{"compound": "low-density a-InGaZnO4 model with ρ = 5.24 g·cm⁻³", "system": "Zn atom (bonded to 4 O; 2.98 Å from the defect) at interstitial H (charge -1; as a hydroxyl; nearest metals Ga at 2.6 Å, In at 2.7 Å, In at 2.7 Å, In at 2.9 Å and Zn at 3.0 Å)", "method": "HSE06 on r2SCAN geometries", "remark": "such values missed their lab check; a learned potential made the glass; metals trap two of the electrons, and in HSE06 such forms are almost never as stable as charge +1; includes a lasting rearrangement of the glass", "quadrupole coupling C_Q of ⁶⁷Zn [MHz]": -29.9}